DFT results

Q: What does r2SCAN on HSE06 geometries give for a pair made of vanadium incorporated on the Si sublattice and a Si antisite on the C site in 4H-SiC in P6₃mc (4H polytype, charge -1, spin 1, on the quasi-cubic site of C and the quasi-cubic site of Si, about C3v symmetry, nucleus: C with 3 Si at 1.83 to 1.84 Å and 1 V at 2.00 Å, 2.0 Å from the atom with the most spin, mean of 3 alike) (remark: in a test radical the isotropic part was over 25% off the all-electron value)?
A: The A_iso(¹³C) is -7.84 MHz and the b(¹³C) (where A∥ = a + 2b) is 1.65 MHz.

Q: What does B3LYP-D4/C-PCM give for the second transition state in the aqueous cleavage of the B-N bond of B(NH2)2-NHB(NH2)2 (a cluster model of boron nitride) by acid hydrolysis with H3O⁺ (3 further explicit waters, etchant at 1 mol/L, associative path; at this point: H transfer)?
A: The B–N_LG distance (LG: leaving group) is 1.492 angstrom and the magnitude of the unstable-mode frequency is 327 cm^-1.

Q: What does HSE06-D3(BJ) on r2SCAN+rVV10 geometries give for one He atom + pristine 1L-MoTe₂ (1H phase, no substrate) (at the top of the permeation barrier)?
A: The largest counter-aligned local moment, magnitude within its PAW sphere is 0.86 μB, the magnitude of the largest atomic moment in its PAW sphere is 0.86 μB and the calculated occupied–unoccupied gap at the Brillouin-zone centre (63-atom periodic sheet) is 1.22 eV.

Q: What does HISS give for interstitial O in non-crystalline In-Ga oxide of metal ratio In:Ga = 1:1 (at a site where it rests at charge 0 as a peroxide ion, with O bonded to Ga at 1.89 Å, In at 2.21 Å, and O bonded to In at 2.15 Å, Ga at 2.27 Å, In at 2.37 Å, Fermi level at the conduction band minimum, against ½O2) (remark: a learned potential made the glass; not checked against measurements, and a related check on crystals missed; one site in one model)?
A: The defect formation energy E^f[X^q] for q = -2 is -1.94 eV.

Task: estimate the PBEsol (partly with r2SCAN force constants) + T-matrix and Boltzmann transport result for Ag incorporated on the Zn sublattice in ZnInGaO₄ in R3m (ordered host, defect charge +1, defect density 1E20/cm³, carrier scattering of phonons omitted, direction-averaged) (remark: the same calculation in r2SCAN missed its lab check on dopants that give free carriers; the defect's scattering is probably a little low; the real, disordered material conducts heat much less well).
Answer: κ_lat at room temperature with the defect modeled as a pure force-constant perturbation 18.6 W/(m·K)

Q: What does PBEsol on rescaled r2SCAN geometries give for the O interstitial in Ti₂AlN in P6₃/mmc (ground-state configuration, O adjacent to 3 Al and 2 Ti, for H₂O reacting to give dissolved O and free H₂) (remark: not checked against measurements)?
A: The solution energy without ZPE correction is -0.97 eV and the E_sol incl. r2SCAN ZPE is -1.19 eV.

Q: What does LAK on r2SCAN geometries give for a Zn atom (bonded to 4 O; 3.55 Å from the defect) at an O vacancy holding two H (charge +2; as one H on metal and a hydroxyl; the missing O was bonded to 3 In and 1 Zn; nearest metals Zn at 1.9 Å, In at 2.1 Å, In at 2.2 Å, Ga at 3.7 Å and In at 3.8 Å) in a-In–Ga–Zn–O with cation ratio In:Ga:Zn = 2:1:2 (remark: such values missed their lab check; a learned potential made the glass; the sign means little, as η is near 1)?
A: The ⁶⁷Zn quadrupole coupling constant (C_Q) is 19.1 MHz.

Q: What does PBEsol on HSE06 geometries give for an N vacancy (charge 0; spin moment 1 μB; 6.0 Å into the GaN from the interface at the N face (000-1) of GaN; nearest its centre are Ga at 1.8 Å, Ga at 1.9 Å and Ga at 1.9 Å) in a stack of Si3N4 on the polar faces of GaN (remark: atoms' shifts narrowly missed their lab check; one small model of the interface)?
A: The change in initial-state Ga 2p binding energy caused by the defect at one atom 1.8 Å from its centre is 0.40 eV, the mean initial-state Ga 2p core-level shift (CLS) in binding energy due to the defect for 2 atoms at 1.9 Å from its centre (lower in value of 2 inequivalent sets there) is 0.31 eV, the defect-induced Ga 2p core-level binding energy shift (initial-state approximation, single atom at 1.9 Å from the defect centre, higher-valued of 2 groups there) is 0.38 eV, the change in initial-state N 1s binding energy caused by the defect at one atom 3.0 Å from its centre is 0.19 eV, the initial-state ΔBE(N 1s) due to the defect (avg. of 4 atoms, 3.1 Å from defect center) is 0.12 eV and the change in initial-state Ga 2p binding energy caused by the defect at one atom 3.2 Å from its centre is 0.01 eV.

Q: What does HSE06 on r2SCAN geometries give for a Zn atom (bonded to 5 O; 3.37 Å from the defect) at interstitial H (charge -1; as H on metal; nearest metals Ga at 1.6 Å, Ga at 2.7 Å, Ga at 3.2 Å, Ga at 3.2 Å and Zn at 3.4 Å) in amorphous ternary oxide containing gallium and zinc in a mole ratio of 5 to 1 (remark: such values missed their lab check; a learned potential made the glass; usually not the lowest form at this charge; includes a lasting rearrangement of the glass)?
A: The ⁶⁷Zn quadrupole coupling constant (C_Q) is 19.7 MHz.

Q: What does HSE06 hybrid DFT give for a pair made of Y incorporated on the Zr sublattice and N incorporated on the O sublattice in zircon-type ZrSiO₄ (lowest formation energy configuration for each q) (remark: the pair may not be bound; not checked against measurements)?
A: The change in defect formation energy at -1.5% volumetric strain under hydrostatic deformation, charge state -2, Fermi level at the VBM is 268 meV, the change in defect formation energy at +1.5% volumetric strain under hydrostatic deformation, charge state -2, Fermi level at the VBM is -270 meV, the E_form(ε_biax = -2%) − E_form(ε_biax = 0), (001) plane, q = -2, E_F = E_V is 410 meV, the E_form(ε_biax = +2%) − E_form(ε_biax = 0), (001) plane, q = -2, E_F = E_V is -395 meV, the ΔE_form (-1% strain, uniaxial stress ∥ [100], q = -2, E_F at VBM, most stable orientation) is 91 meV and the ΔE_form (+1% strain, uniaxial stress ∥ [100], q = -2, E_F at VBM, most stable orientation) is -100 meV.

Task: estimate the r2SCAN on r2SCAN+rVV10 geometries result for a surface O atom (bonded to 2 H and 3 Mg; donating 2 H bonds to O; 0.3 Å above the adsorbate-free surface's top heavy atom) beside reacted WF6 (split into F5OW (with O from the slab, with no bond to the surface) and F (on Mg)) on MgO with a hydroxylated (111) face carrying bridging OH at an areal density of 13.1 nm⁻² (adsorption density 1.09 nm⁻²) (remark: other products may be lower).
Answer: ground-state q_Bader(O) -1.47 e and O Bader charge (core-hole state, incl. hole charge) -0.93 e

Task: estimate the PBEsol ΔSCF on r2SCAN+rVV10 geometries result for a C atom (in C5H7NiO2; bonded to H and 2 C) of the adsorbed product of the step Si-H* + Ni(acac)2 → Si-Ni(acac)* + Hacac on hydrogen-passivated Si(100)-2×1 surface with a single H on every dimer atom (adsorption density 0.85 nm⁻²) (remark: its lab check passed, but had no case like this; the product may have lower forms).
Answer: C 1s core-level binding energy (CLBE, from the surface's pre-adsorption vacuum level, aligned to one measured peak) 288.47 eV